First-principles data

full-Heusler Fe2NbAl, (100) face, outermost layer a half layer of Fe, subsurface NbAl
functional: r2SCAN meta-GGA
work function: 4.03 eV

Sr7Bi3O2 (I4/mmm), (101) surface, ending in SrO over Sr
functional: r2SCAN+rVV10
work function: 2.63 eV

Ti4N5 (I4/m, tetragonal), (110) face, outermost layer a half layer of N, subsurface Ti and N
functional: r2SCAN meta-GGA
work function: 4.32 eV

LaCo3Ga2 (P6/mmm, hexagonal), (20-21) face, outermost layer 2 Co, subsurface Co
functional: r2SCAN meta-GGA
work function: 3.64 eV

L12 FePt3 (Pm-3m), (110) surface, ending in half a plane of FePt over 2 Pt
functional: r2SCAN meta-GGA
work function: 5.00 eV

Ti6NbZn5 (Cmmm, orthorhombic), (021) face, outermost layer Ti, subsurface Zn, Ti and Zn
functional: r2SCAN meta-GGA
work function: 3.52 eV

NiGa5 (I4/mcm), (110) surface, ending in 2 Ga over Ga
functional: r2SCAN meta-GGA
work function: 4.40 eV

γ-MoC (P-6m2, hexagonal), (0001) face, outermost layer a half layer of C, subsurface Mo
functional: r2SCAN meta-GGA
work function: 5.81 eV
measured: MoC (phase not stated): work function = 3.8 eV

Ca3Tl (Fm-3m), (100) surface, ending in half a plane of Ca over CaTl
functional: r2SCAN meta-GGA
work function: 3.13 eV

La6Sb5Te (C2/m), (10-1) surface, ending in La6Sb5Te over La6Sb5Te
functional: r2SCAN+rVV10
work function: 3.45 eV

U4Al7Si5 (I4/mmm), (101) surface, ending in Al2Si2 over 2 Al
functional: r2SCAN meta-GGA
work function: 4.64 eV

MnCo2Ga3 (P4/mmm, tetragonal), (001) face, outermost layer a half layer of Mn, subsurface Ga
functional: r2SCAN meta-GGA
work function: 3.75 eV